Computed values

a single Cu adatom at a close-packed step, with Ni in every second site of its edge, of Cu(100) / RPBE (remark: the added element's arrangement is assumed) / adatom energy at the step bottom relative to the terrace -0.404 eV